Computed values

MnNi₁₄Ge (#123) by r2SCAN => net magnetization 0.8 μ_B/atom
BaMgRhGa2 (P4/mmm) by r2SCAN => net magnetization 0.1 μ_B/atom
Na₃Zn₂O₄ (#58) by r2SCAN => net magnetization 0.1 μ_B/atom
LuNi₇O₁₂ (#204) by r²SCAN+U => net magnetization 0.3 μ_B/atom
K₂InPuBr₆ (#14) by r²SCAN+rVV10 => net magnetization 0.5 μ_B/atom
La₆Ru₂Rh (#12) by r2SCAN => net magnetization 0.1 μ_B/atom
KLiCrSe₃ (#11) by r2SCAN => net magnetization 0.4 μ_B/atom
Sr4LaMn5O13 (Pm) by r²SCAN+U => net magnetization 0.0 μ_B/atom